Task: estimate the DFT-HSE06 result for MnVF4 (P21/c).
Answer: largest unsigned sphere-projected magnetic moment among manganese sites 4.26 μ_B and largest unsigned sphere-projected magnetic moment among vanadium sites 2.29 μ_B

Q: What does DFT-HSE06 give for Ba<sub>4</sub>Al<sub>3</sub>TiO<sub>4</sub>(PO<sub>4</sub>)<sub>4</sub>F<sub>4</sub> (P-1)?
A: The largest unsigned sphere-projected magnetic moment among oxygen sites is 0.74 μ_B and the largest unsigned sphere-projected magnetic moment among titanium sites is 0.12 μ_B.

Q: What does DFT-HSE06 give for Cu<sub>3</sub>Ni<sub>3</sub>Te<sub>8</sub> (R-3m)?
A: The largest unsigned sphere-projected magnetic moment among nickel sites is 0.94 μ_B.

Q: What does DFT-HSE06 give for Mn2Cr3O12 (P21/c)?
A: The largest unsigned sphere-projected magnetic moment among manganese sites is 3.24 μ_B and the largest unsigned sphere-projected magnetic moment among chromium sites is 0.10 μ_B.